[PET-MAD, in a cluster expansion on structures that the potential relaxed and DFT didn't] Ti4C3N in Pm-3m, pair: C N (remark: not scaled to DFT): antisite fraction at 1000 K (MLIP cluster expansion scaled to DFT) = 75 %, DFT-scaled ordering energy (ML potential cluster expansion) = -5 meV atom⁻¹